According to HSE06 ΔSCF on r²SCAN+rVV10 geometries, an F atom (bonded to 2 Hf of the surface) of reacted ClF3 (split into ClF (with no bond to the surface) and 2 × F (on Hf)) on amorphous HfO₂ surface at a coverage of 6.7 OH per nm² (coverage 0.84 × 10¹⁴ cm⁻²) (remark: not checked against measurements; one small patch, and a learned potential made the glass; other products may be lower) has a F 1s BE shift from the 3-atom average of F bonded to Cl in gas-phase ClF₃ of -4.27 eV.